When the (11-20) surface of ZrTiN2 in P-6m2 (9.1 Å film) is calculated with PBEsol, the surface energy is 2.79 J/m2. When the (100) surface plane of Pb3STe2 in I4/mmm (8.9 Å thick) is calculated with LDA (remark: doubtful: it includes the strain energy of another functional's geometry), the surface energy is 0.37 J/m2. Measurements on Cu (Fm-3m) find a mean surface energy of 1.67 J/m² (solid-vapour, used for boundary data at 1065 C). We ran PBE on the (001) surface of Cu in Fm-3m (21.7 Å film) and found that its surface energy is 1.44 J/m2. We ran PBE on the (0001) surface plane of Mn3Sn in P6_3/mmc (4.2 Å thick) (remark: doubtful: it includes the strain energy of another functional's geometry) and found that its surface energy is 1.43 J/m2. When the (100) surface plane of AsFeLi in P4/nmm (7.6 Å thick) is calculated with SevenNet-l3i5 (machine-learned potential), the surface energy is 0.84 J/m2. When the (11-20) surface plane of BiF4Na in R-3m (8.2 Å thick) is calculated with PBE, the surface energy is 0.23 J/m2. When the (11-20) surface plane of CaO2Zn in R-3m (8.0 Å thick) is calculated with r²SCAN, the surface energy is 1.41 J/m2. When the (11-20) surface plane of CSc2Se in R-3m (5.3 Å thick) is calculated with revPBE (remark: doubtful: it includes the strain energy of another functional's geometry), the surface energy is 1.52 J/m2. We ran PBE on the (001) surface plane of B1 HfN (4.5 Å thick) and found that its surface energy is 1.47 J/m2. We ran LDA on the (100) surface plane of ordered GaSe0.5S0.5 in Pmn2_1 (5.6 Å thick) (remark: doubtful: it includes the strain energy of another functional's geometry) and found that its surface energy is 0.79 J/m2. We ran PBEsol on the (001) surface plane of thenardite (Na2O4S) (9.3 Å thick) and found that its surface energy is 0.32 J/m2. We ran PBEsol on the (110) surface plane of Mo6W in C2/m (4.3 Å thick) and found that its surface energy is 3.26 J/m2. When the (10-11) surface of SiC2 in P-3m1 (11.9 Å film) is calculated with MEAM (force field), the surface energy is 3.04 J/m2. When the (11-20) surface plane of As2BeGe in R3m (9.7 Å thick) is calculated with PBEsol (remark: doubtful: it includes the strain energy of another functional's geometry), the surface energy is 0.91 J/m2. We ran PBE on the (11-20) surface plane of AlAs3GaIn in P3m1 (4.2 Å thick) and found that its surface energy is 0.43 J/m2. When the (010) surface of Pb4SSeTe2 in C2/m (8.8 Å film) is calculated with r²SCAN (remark: doubtful: it includes the strain energy of another functional's geometry), the surface energy is 0.30 J/m2.